Simulation summary

CsNa2PO4 (I-42m) by HSE06 (remark: doubtful) => hole conductivity effective mass (directional harmonic mean) 1.977 m0
monoclinic RbKAuP (#11) by HSE06 (remark: doubtful) => hole conductivity effective mass (directional harmonic mean) 1.573 m0
rhombohedral Be₂Zn₃S₅ (#160), in the unit cell of Be₂Zn₃Se₅ by r²SCAN => hole conductivity effective mass (directional harmonic mean) 0.527 m0
PbMg2Se2Te (Immm), +2.25% uniaxial strain along [001] by mTASK => hole conductivity effective mass (directional harmonic mean) 0.150 m0
trigonal In₂Al₆As₇P (#156) by rSCAN => hole conductivity effective mass (directional harmonic mean) 0.286 m0
Cs2PdO2 (Immm), on the lattice of Rb2PdO2 by LMBJ => hole conductivity effective mass (directional harmonic mean) 1.448 m0
orthorhombic YInPt₂O₇ (#74) by HISS (remark: doubtful) => hole conductivity effective mass (directional harmonic mean) 1.482 m0
alpha-CF₄ (#15), at a pressure of 1 GPa by HSE06+D3 (remark: doubtful) => hole conductivity effective mass (directional harmonic mean) 7.663 m0
tetragonal W₃MoO₁₂ (#107), at a pressure of 6 GPa by mTASK (remark: doubtful) => hole conductivity effective mass (directional harmonic mean) 1.505 m0
Y4C3 (I-43d), at 1.5 GPa by r²SCAN => hole conductivity effective mass (directional harmonic mean) 0.206 m0
Cs2Tl3I2Br3 (C2/m) by LAK => hole conductivity effective mass (directional harmonic mean) 0.960 m0
KCO2H (Cmcm), +2% biaxial strain in the (100) plane, other dimensions held by optPBE-vdW (remark: doubtful) => hole conductivity effective mass (directional harmonic mean) 3.059 m0
monoclinic C₄O₂S₄ (#14) by rVV10 => hole conductivity effective mass (directional harmonic mean) 3.009 m0
cubic Li₆PO₅I (#216) by rSCAN (remark: doubtful) => hole conductivity effective mass (directional harmonic mean) 3.670 m0
hexagonal NaCaLuH₆ (#174), (11-20) in-plane biaxial strain of -0.8% by BEEF-vdW (remark: doubtful) => hole conductivity effective mass (directional harmonic mean) 1.843 m0
tetragonal Hf₂GeSiO₈ (#82), (001) in-plane biaxial strain of +1% by SCAN (remark: doubtful) => hole conductivity effective mass (directional harmonic mean) 1.511 m0
orthorhombic Nb₃SbO₈F₄ (#25) by r²SCAN (remark: doubtful) => hole conductivity effective mass (directional harmonic mean) 1.679 m0
triclinic C₄H₁₀S (#1) by MS-PBEl => hole conductivity effective mass (directional harmonic mean) 4.743 m0
Zn2HgS2Te (I-4m2) by optB86b-vdW => hole conductivity effective mass (directional harmonic mean) 0.123 m0
K2PdBr3Cl (Amm2) by r²SCAN (remark: doubtful) => hole conductivity effective mass (directional harmonic mean) 3.401 m0
ScSiO (R-3m) by r²SCAN => hole conductivity effective mass (directional harmonic mean) 0.864 m0, median optical transition energy E_med 3.809 eV
BaIn2O4 (P21/m), -0.8% biaxial strain in the (100) plane by r²SCAN => hole conductivity effective mass (directional harmonic mean) 1.379 m0, elastic strain energy 1.552 meV/atom, ⟨σ_∥⟩ (tension positive) -1.706 GPa
Rb3KNa2Li2Te4 (Fmm2) by r²SCAN (remark: doubtful) => hole conductivity effective mass (directional harmonic mean) 1.010 m0
delafossite ScCuO₂ (#166), (0001) in-plane biaxial strain of +1.5% by PBEsol (remark: doubtful) => hole conductivity effective mass (directional harmonic mean) 0.929 m0
triclinic C₁₀H₆S₂ (#2), at a pressure of 1.5 GPa by HSE06+D3 (remark: doubtful) => hole conductivity effective mass (directional harmonic mean) 2.729 m0
tetragonal Cs₂InH₅ (#123), +2% [110] uniaxial strain, lateral dimensions fixed by mTASK (remark: doubtful: the differences between the cells may be largely numerical noise or rounding) => hole conductivity effective mass (directional harmonic mean) 1.493 m0
tetragonal KLaSn₂O₆ (#121) by optB88-vdW (remark: doubtful) => hole conductivity effective mass (directional harmonic mean) 1.420 m0
trigonal InGa₇Se₅S₃ (#156), at a pressure of 4.5 GPa by rev-vdW-DF2 => hole conductivity effective mass (directional harmonic mean) 0.226 m0
orthorhombic B₈P₆SbAs (#38), -2.4% strain applied along the [001] axis by r²SCAN => hole conductivity effective mass (directional harmonic mean) 0.308 m0, elastic strain energy 6.883 meV/atom, σ_uniaxial (tensile > 0) -7.133 GPa
monoclinic C₁₄H₈S₂ (#14) by r²SCAN+D3(BJ) (remark: doubtful) => hole conductivity effective mass (directional harmonic mean) 5.666 m0
cubic SiH₄ (#217), ε_biax = -2.4% in the (111) plane, all other strains zero by r²SCAN+D3(BJ) (remark: doubtful) => hole conductivity effective mass (directional harmonic mean) 1.273 m0
KLi3H4Se4 (P2) by r²SCAN => hole conductivity effective mass (directional harmonic mean) 1.128 m0